Computed values

Task: estimate the PBEsol result for neutral antisite Au on the Sn sublattice in AgAuSn in F-43m, #216 (24-atom cell).
Answer: density of states within about 0.4 eV of the Fermi level 0.371 states/eV per atom

Q: What does PBEsol give for Sn substituting for Ge (8-fold site) in HfGe2 (hafnium digermanide) in C2/c, #15 (1 in 20)?
A: The density of states within about 0.4 eV of the Fermi level is 0.287 states/eV per atom.

Task: estimate the LDA result for the AlB2-type chromium diboride (10-11) surface in P6/mmm, #191 (9.6 Å film).
Answer: density of states within about 0.2 eV of the Fermi level 0.485 states/eV per atom and largest spin moment on one atom 0.000 μB

Q: What does PBEsol give for BiNbO4 in C2/c?
A: The bulk modulus is 145 GPa.